elemental silicon-I, Te–C complex (Te(Si)–C(Si)), charge +1, spin 1/2, about C3v symmetry, nucleus: Si with 4 Si at 2.35 to 2.36 Å, 3.35 Å from the atom with the most spin, mean of 3 alike by DD-PBE0 on HSE06 geometries (remark: sensitive to the k-mesh; the isotropic part lacks core polarization) => isotropic ²⁹Si hyperfine coupling a -24.8 MHz, axial ²⁹Si hyperfine coupling b (A∥ = a + 2b) -4.15 MHz
4H-carborundum, O–Be complex (O(i)–Be(Si)), 4H polytype, charge -1, spin 1/2, on the quasi-cubic site of Si, about Cs symmetry, nucleus: Si with 4 C at 1.81 to 1.88 Å, 1.81 Å from the atom with the most spin, mean of 2 alike by r2SCAN on HSE06 geometries (remark: the isotropic part lacks core polarization) => isotropic ²⁹Si hyperfine coupling a 37.2 MHz, axial ²⁹Si hyperfine coupling b (A∥ = a + 2b) 1.25 MHz